Calculated properties

Task: estimate the r²SCAN result for an O vacancy near the interface of amorphous HfO2 on amorphous Al2O3 (0.5 Å into the amorphous Al2O3 from interface 2, at a site bonded to 2 Al + 1 Hf) (remark: one site in one model; a nearby site is lower; a lower state of another sort isn't counted; not converged with the cell's size; a lower structure may be missing; the same calculation in HSE06 missed its lab check).
Answer: +2/0 trap level above the valence band edge of amorphous HfO₂ 2.18 eV

Q: What does HISS give for complex of one oxygen vacancy and 2 hydrogen atoms near the a-HfO₂/a-SiO₂ interface (0.3 Å deep in a-HfO₂, measured from interface 1) (remark: one site in one model; a metastable level in HSE06; the glass itself may hold the carrier; the passivant doesn't stay bonded at the defect; the same calculation in HSE06 missed its lab check)?
A: The +3/+2 trap level above the valence band edge of amorphous HfO₂ is 0.81 eV.